## Sr₅Zn₄Al in P4/mmm
PBEsol results
min. optical phonon freq. at Γ (imag. as negative): 41.68 cm⁻¹

## Mg₅Zn₂O₇ in C2/m
rigid-ion Morse (force field) results
min. optical phonon freq. at Γ (imag. as negative): 137.0 cm⁻¹

## Mn₂SeTe in P-4m2, lattice parameters set to Cd₂SeTe values
PET-OMat-S (machine-learned potential) results
min. optical phonon freq. at Γ (imag. as negative): 62.95 cm⁻¹

## AsGa₃N₄ in P3m1
PET-OMat-S (machine-learned potential) results
min. optical phonon freq. at Γ (imag. as negative): 48.86 cm⁻¹

## MoSe2, sheet, +1% biaxial strain in its plane
r2SCAN results
min. optical phonon freq. at Γ (imag. as negative): 165.6 cm⁻¹

## SnSi₃O₈ in Immm
r2SCAN+D3(BJ) results
min. optical phonon freq. at Γ (imag. as negative): 83.96 cm⁻¹
⟨ε∞⟩: 3.468
static refractive index n(0) averaged over directions: 1.862

## SrZn₂P₂ in P-3m1, strained +4.5% in shear between [11-20] and [0001]
PET-MAD-S 1.6 (machine-learned potential) results
min. optical phonon freq. at Γ (imag. as negative): 91.99 cm⁻¹

## ScAuAl in F-43m
MACE-MPA-0 (machine-learned potential) results
min. optical phonon freq. at Γ (imag. as negative): 158.9 cm⁻¹

## AgMnO₂ in P6₃/mmc
PET-OMat-S (machine-learned potential) results
min. optical phonon freq. at Γ (imag. as negative): -312.1 cm⁻¹

## InScN2 in P3m1
PET-MAD-S 1.6 (machine-learned potential) results
min. optical phonon freq. at Γ (imag. as negative): 128.4 cm⁻¹

## TiNi₂Cu in Fm-3m
PET-OMat-S (machine-learned potential) results
min. optical phonon freq. at Γ (imag. as negative): 154.3 cm⁻¹

## Ga2TeSe in R3m
revPBE+D3 results
min. optical phonon freq. at Γ (imag. as negative): 46.03 cm⁻¹

## GeSi3O8 in Immm, +3% biaxial strain in the (010) plane
r2SCAN results
min. optical phonon freq. at Γ (imag. as negative): 181.7 cm⁻¹

## Ge₃Sn₃N₈ in P-6
PET-OMat-S (machine-learned potential) results
min. optical phonon freq. at Γ (imag. as negative): -143.2 cm⁻¹

## CaAl₂HfO₆ in P4/mmm
PBEsol results
min. optical phonon freq. at Γ (imag. as negative): -214.6 cm⁻¹

## AuIn in P4/mmm
MACE-MPA-0 (machine-learned potential) results
min. optical phonon freq. at Γ (imag. as negative): 49.84 cm⁻¹

## Pt₂AgZn in Pmmm, +1% isotropic strain within the (100) plane
PBEsol results
min. optical phonon freq. at Γ (imag. as negative): 72.63 cm⁻¹

## InAlSb₂ in I-42d, +2% isotropic strain within the (001) plane
PBEsol results
min. optical phonon freq. at Γ (imag. as negative): 45.79 cm⁻¹

## ZnCdGaAl₃O₈ in R3m, -1.5% isotropic strain within the (0001) plane
r2SCAN results
min. optical phonon freq. at Γ (imag. as negative): 153.2 cm⁻¹

## CdCl₂ in R-3m, +1% isotropic strain within the (0001) plane
PBE+D3(BJ) results
min. optical phonon freq. at Γ (imag. as negative): 126.1 cm⁻¹
⟨ε∞⟩: 3.466
static refractive index n(0) averaged over directions: 1.862
optical birefringence (extraordinary minus ordinary): -0.169
measured: unstrained CdCl2 (R-3m): refractive index 1.85 (at 589 nm, middle principal value)

## AlGaB₂N₄ in P-42m
PBEsol results
min. optical phonon freq. at Γ (imag. as negative): 272.8 cm⁻¹
⟨ε∞⟩: 5.175
static refractive index n(0) averaged over directions: 2.275
optical birefringence (extraordinary minus ordinary): 0.048

## In3Ga2P5 in R3m
PBEsol results
min. optical phonon freq. at Γ (imag. as negative): 40.85 cm⁻¹

## L10 FePt in P4/mmm
SevenNet-0 (machine-learned potential) results
min. optical phonon freq. at Γ (imag. as negative): 98.22 cm⁻¹

## Ge2As2Te5 in P-3m1, +1.2% biaxial strain in the (0001) plane
rVV10 results
min. optical phonon freq. at Γ (imag. as negative): -84.97 cm⁻¹

## TiSiC2 in P63mc, +1.6% biaxial strain in the (11-20) plane, other dimensions held
PBE results
min. optical phonon freq. at Γ (imag. as negative): 84.31 cm⁻¹

## HfSSe in P3m1
PBE+D3(BJ) results
min. optical phonon freq. at Γ (imag. as negative): 111.2 cm⁻¹

## B₆P in R-3m, under 4.5 GPa
PBE results
min. optical phonon freq. at Γ (imag. as negative): 329.4 cm⁻¹
⟨ε∞⟩: 7.528
static refractive index n(0) averaged over directions: 2.744
optical birefringence (extraordinary minus ordinary): -0.002
measured: B6P (R-3m) at ambient pressure: refractive index 2.8 (at 589 nm, in the basal plane, 300 K)

## Mg₄TeSe₃ in P-43m
PBEsol+D3 results
min. optical phonon freq. at Γ (imag. as negative): 68.00 cm⁻¹

## Fe₅Ni₂ in C2/m
EAM (force field) results
min. optical phonon freq. at Γ (imag. as negative): 97.79 cm⁻¹

## K3NaCuCl6 in R-3m
PET-OMat-S (machine-learned potential) results
min. optical phonon freq. at Γ (imag. as negative): 54.62 cm⁻¹

## cubic perovskite PbTiO₃
RPBE results
min. optical phonon freq. at Γ (imag. as negative): -216.4 cm⁻¹

## Ga₂In₂AsSb₃ in Pm
MACE-MPA-0 (machine-learned potential) results
min. optical phonon freq. at Γ (imag. as negative): 39.63 cm⁻¹